Computed values

r2SCAN predicts that Zr2Ta4InC4Sb (space group P3m1) has an atomic volume of 15.1 Å3/atom.